Calculated properties

Formula	Space group	System	Theory	Remark	Result
Ti adatom on Si-terminated NiSi2(111) (fluorite structure), one per surface cell	-	termination with the outermost layer 0.78 Å above the (Ni) layer beneath it, 151 Å² surface supercell	PBEsol + Boltzmann transport	the same calculation in r2SCAN missed its lab check on pure metals	diffuseness 1 - p of electron scattering (share of drift momentum lost, 0 if specular) 0.611; added resistivity times thickness per surface of a thick film 17.31 μΩ cm nm; diffuse-scattering cross-section per defect 17.1 Å²; rise in resistivity times thickness over the clean surface's, scaled to one defect per nm² 4.84 μΩ cm nm
titanium–bromine neutral-atom pair in isolation	-	lowest electronic state found, relative to the separated-atom limit	scalar-relativistic LDA	not checked against measurements	interaction energy (1.2 Å apart) 48.36 eV; interaction energy (1.3 Å apart) 30.58 eV; interaction energy (1.4 Å apart) 18.42 eV; interaction energy (1.5 Å apart) 10.24 eV; interaction energy (1.6 Å apart) 4.731 eV; interaction energy (1.8 Å apart) -1.364 eV
atomic fluorine (one atom) on a freestanding monolayer h-BN nanosheet with a single B-site vacancy	-	-	HSE06-D3(BJ) on r2SCAN+rVV10 geometries	r2SCAN+rVV10 missed the one such barrier measured; only between two bound sites, not for getting free; leaving the opening costs more; partly strain, at r2SCAN+rVV10's lattice constant	barrier to pass through the sheet from where it lands 0.93 eV
Ga–N bond rupture by aqueous HF attack on the [Ga(OH)3–NH2]⁻ cluster used to model GaN in alkali	-	microsolvated by 3 extra waters, 1 mol/L etchant, metal binds the entering ligand first	ωB97M-V/SMD//B3LYP-D4	this method missed its lab check; the metal has fewer neighbors than in many solids, so may react far more easily than its film; the metal may hold too few waters; ωB97M-V's barriers on metals are below measured ones	Gibbs energy barrier at 25 °C (largest rise from the reactants or any minimum reached first) 18.2 kJ/mol; log10 of the Eyring rate per bond in s⁻¹ (25 °C, 1 mol/L of etchant) 9.6
hydroxylated rutile SnO2(110), with 4.7 terminal OH and 4.7 bridging OH per nm², after adsorbing 1.6 HF per nm²	-	in-plane supercell area: 1.29 nm2	r2SCAN+rVV10	sensitive to the slab's thickness	shift of the vacuum level from the unmodified surface (against the potential deep in the slab) -0.08 eV
the Σ11 (113)[1-10] symmetric tilt grain boundary in rock-salt TiC	-	-	DFT (PBEsol)	not checked against measurements	grain boundary energy 1.311 J/m²
subsurface interstitial H under the Si-terminated MnP-type RhSi(011) surface	-	axes b < a < c, 1.3 H atoms/nm², most stable site up to 2.15 Å deep	rev-vdW-DF2	-	height of H above the clean surface's top atoms -2.45 Å; distance from H to the nearest Rh 1.81 Å; distance from H to the nearest Si 2.24 Å; Bader charge of H -0.07 e
B2 MgAu	Pm-3m	r2SCAN structure	HSE06 + Boltzmann transport with a constant mean free path	the same calculation in r2SCAN missed its lab check	apparent carrier density from the size of the mean Hall coefficient at 295 K 25.3 ×10²² cm⁻³; Hall mobility at 295 K per nm of mean free path 0.279 cm²/(V s)
isolated slab with 8 metal-atom layers built from bulk ferroelectric Pca21 HfO2 in the (101) orientation	-	polar axis c, with 1 × (O²⁻ added on the positive face and O²⁻ taken off on the negative face) per 36 Å² cell	one-shot HSE06 on r2SCAN+rVV10 orbitals and geometries	not checked against measurements	energy of the crystal that it was cut from relative to the bulk monoclinic (P21/c) phase 71.9 meV per cation; change in ionisation energy from the bare film (from the bulk band edge, mean of both faces) -0.65 eV
the gas-phase reaction W(CO)5(N2) → W(CO)5 + N2	-	-	a collision-limit estimate on PBE0-D3(BJ)	not checked against measurements	log10 of an upper bound on the high-pressure rate constant in s⁻¹ (200 °C) 6.1; log10 of an upper bound on the high-pressure rate constant in s⁻¹ (300 °C) 8.1; log10 of an upper bound on the high-pressure rate constant in s⁻¹ (400 °C) 9.5
wurtzite Al0.67Sc0.33N with Mg on 6.25% of the cation sites and compensating vacancies on 2.08% of the N sites	-	unstressed, disorder represented by a single Al29Sc16Mg3N47 quasirandom cell	r2SCAN+rVV10	-	mean Bader charge of Al 2.49 e; mean Bader charge of Sc 1.88 e; mean Bader charge of Mg 1.67 e; mean Bader charge of N -2.28 e
cubic InP (indium(III) phosphide)	F-43m, No. 216	glide on (111) with slip vector 1/6[11-2], glide set, 2% biaxial compressive strain in the slip plane	LDA on r2SCAN geometries	not checked against measurements	unstable stacking fault energy (relaxed only along the normal) 1239 mJ/m²; fault energy after the whole slip (relaxed only along the normal) 19.7 mJ/m²
gaseous trimethylaluminium dimer (Al2Me6)	-	C atom (bonded to 3 H and Al; one of 4 alike), gas phase, single molecule	r2SCAN+rVV10	-	bond length C-H 1.09 Å; bond length C-Al 1.96 Å
antipolar Pbca ZrO2 (001) slab in vacuum (8 cation layers)	-	indexed with a = 10.1 Å, b = 5.3 Å, c = 5.1 Å, no adsorbates	r2SCAN+rVV10	not checked against measurements	mean bond length in cation layer 1 (counted from the surface, mean of both faces) 2.065 Å; mean bond length in cation layer 2 (counted from the surface, mean of both faces) 2.149 Å; mean bond length in cation layer 3 (counted from the surface, mean of both faces) 2.151 Å; mean bond length in cation layer 4 (counted from the surface, mean of both faces) 2.150 Å
amorphous In-Zn oxide (In:Zn = 1:1)	-	Zn atom (bonded to 4 O; 2.64 Å from the defect) at interstitial H (charge +1; as a hydroxyl; nearest metals Zn at 2.4 Å, In at 2.5 Å, Zn at 2.6 Å, In at 2.7 Å and Zn at 2.7 Å)	LAK on r2SCAN geometries	such values missed their lab check; a learned potential made the glass; includes a lasting rearrangement of the glass	quadrupole coupling C_Q of ⁶⁷Zn 19.2 MHz
substitutional Al at the Co site 0.7 Å below the Si-terminated CoSi2(111) surface	-	Al moves off-site on relaxation	rev-vdW-DF2	-	height of Al above the clean surface's top atoms 0.26 Å; displacement of Al from the lattice site 0.95 Å; distance from Al to the nearest Si 2.43 Å; Bader charge of Al 1.47 e; largest displacement of a host atom 0.29 Å
WF6* + B* -> WF5* + BF* on W (110)	-	-	r2SCAN+rVV10//rev-vdW-DF2	this method puts whole depositions too far uphill; an adsorbed state has a lower form, perhaps behind a barrier	reaction energy (each species adsorbed separately) -2.42 eV
clean (100) surface of TiN	-	N atom (bonded to 2 H, and to Ti of the surface) of intact adsorbed NH2, adsorbed at an areal density of 0.86/nm²	r2SCAN+rVV10	-	bond length N-H 1.01 Å; bond length N-Ti (to the surface) 1.94 Å; height above the adsorbate-free surface's top heavy atom 2.1 Å
orthorhombic Y3Os8B6	Fmmm, No. 69	crystal structure from r²SCAN, cell edges a, b, c in order of increasing length	PBEsol + Boltzmann transport with a constant mean free path	not checked against measurements	transverse orbital magnetoresistance Δρ/ρ (averaged over three axes, with field times mean free path at 100 T nm) 4.0 %; transverse orbital magnetoresistance Δρ/ρ (averaged over three axes, with field times mean free path at 1000 T nm) 86 %; longitudinal orbital magnetoresistance Δρ/ρ (averaged over three axes, with field times mean free path at 100 T nm) 1.9 %; longitudinal orbital magnetoresistance Δρ/ρ (averaged over three axes, with field times mean free path at 1000 T nm) 29 %
reaction Mo(N(CH3)2)4* → Mo(CH3NCH2)(N(CH3)2)3* + H* on Mo(110) precovered with 1.7 N(CH3)2 per nm²	-	periodic surface cell of 1.75 square nanometres	r2SCAN+rVV10//rev-vdW-DF2	the same calculation in rev-vdW-DF2 missed its lab check on clean surfaces' barriers	activation barrier from the adsorbed reactant 0.42 eV; energy of the transition state relative to the gas-phase reactant -3.56 eV; energy of the transition state less that on the clean surface, both relative to the gas 0.40 eV
monoclinic InGaZnO4 (IGZO)	P2/m, No. 10	substitutional vanadium impurity at the Ga site, Ga and Zn ordered in rows, charge +1, spin 1/2, about Cs symmetry, nucleus: O with 1 V at 1.86 Å, 1 Ga at 1.93 Å and 1 Zn at 2.04 Å, 1.86 Å from the atom with the most spin, mean of 2 alike	hybrid DFT (HSE06)	-	principal ¹⁷O hyperfine value (smallest in size) 6.79 MHz; principal ¹⁷O hyperfine value (middle in size) 7.93 MHz; principal ¹⁷O hyperfine value (largest in size) -10.3 MHz; core-polarization part of the isotropic ¹⁷O hyperfine coupling 1.66 MHz
amorphous mixed oxide of indium, gallium and zinc in the atomic proportions 1:1:2	-	O atom (bonded to 1 In, 1 Ga and 1 Zn; 3.39 Å from the defect) at interstitial H (charge +1; as a hydroxyl; nearest metals In at 2.5 Å, In at 2.6 Å, Zn at 2.7 Å, In at 2.8 Å and Zn at 2.8 Å)	HSE06 on r2SCAN geometries	such values missed their lab check; a learned potential made the glass	quadrupole coupling C_Q of ¹⁷O 4.27 MHz
C2F6/hydroxylated α-Al2O3(0001), bridging OH density 15.3 nm⁻²	-	undissociated, 0.73 molecules/nm²	RPBE-D3//r2SCAN+rVV10	not checked against measurements	adsorption energy (negative if bound) -0.21 eV
+2 charge state of the peroxide created when holes self-trap in amorphous 5:1:6 In-Ga-Zn oxide	-	location: within a few Å of O (VBM site), original bonds: Zn 1.96 Å, Zn 1.98 Å, Zn 2.00 Å, In 2.15 Å	DD-PBE0	a learned potential made the glass; not checked against measurements, and a related check on crystals missed; one site in one model	transition level below conduction band (+2/0) 1.75 eV; transition level above valence band (+2/0) 1.22 eV